Calculated properties

formula, symmetry, method, result
intermetallic La2ScZn3, "P6_3/mmc, No. 194", r2SCAN, field gradient Vzz (La) 9.47 ×10²¹ V/m²; field gradient's asymmetry (La) 0.00; quadrupole coupling size (La) 47.2 MHz; highest NQR line (La) 10.1 MHz; field gradient Vzz (Sc) -0.45 ×10²¹ V/m²; field gradient's asymmetry (Sc) 0.00
intermetallic Sr2Pd3Au4, "Fmmm, No. 69", r2SCAN, field gradient Vzz (Sr) 4.70 ×10²¹ V/m²; field gradient's asymmetry (Sr) 0.11; quadrupole coupling size (Sr) 34.6 MHz; highest NQR line (Sr) 5.77 MHz
lithium samarium antimonide (Li3SmSb2), "P-3m1, No. 164", r2SCAN, field gradient Vzz (Sb) 0.91 ×10²¹ V/m²; field gradient's asymmetry (Sb) 0.00; quadrupole coupling size (Sb) 12.0 MHz; highest NQR line (Sb) 3.59 MHz
intermetallic MnCu3, "Pmmn, No. 59", r2SCAN, field gradient Vzz (Mn) -0.38 ×10²¹ V/m²; field gradient's asymmetry (Mn) 0.55; quadrupole coupling size (Mn) 3.07 MHz; highest NQR line (Mn) 0.874 MHz
cadmium zinc selenide (CdZn3Se4), "P-43m, No. 215", r2SCAN, field gradient Vzz (Cd) 0.00 ×10²¹ V/m²; field gradient Vzz (Zn) -1.32 ×10²¹ V/m²; field gradient's asymmetry (Zn) 0.00; quadrupole coupling size (Zn) 3.89 MHz; highest NQR line (Zn) 1.17 MHz; field gradient Vzz (Se) -3.51 ×10²¹ V/m²
InCrTe2, R-3m, r2SCAN+rVV10, field gradient Vzz (In) -0.91 ×10²¹ V/m²; field gradient's asymmetry (In) 0.00; quadrupole coupling size (In) 17.1 MHz; highest NQR line (In) 2.84 MHz; field gradient Vzz (Cr) 0.93 ×10²¹ V/m²; field gradient's asymmetry (Cr) 0.00
N6 Sr1, "Fddd, No. 70", r2SCAN, field gradient Vzz (Sr) -2.80 ×10²¹ V/m²; field gradient's asymmetry (Sr) 0.75; quadrupole coupling size (Sr) 20.7 MHz; highest NQR line (Sr) 3.28 MHz
Sr2CuPuS5, Cmc21, r2SCAN, field gradient Vzz (Cu) -5.39 ×10²¹ V/m²; field gradient's asymmetry (Cu) 0.80; quadrupole coupling size (Cu) 28.7 MHz; highest NQR line (Cu) 15.8 MHz